| crystal | case | method | remark | effective formation energy (against the bulk, stoichiometric crystal at 300 °C) [eV] |
|---|---|---|---|---|
| silicon vacancy on the silicon-terminated (011) face of PdSi in the MnP structure | ideal cut, lowest-energy termination | r²SCAN | not checked against measurements; this ideal face wouldn't be stable in equilibrium | 0.27 |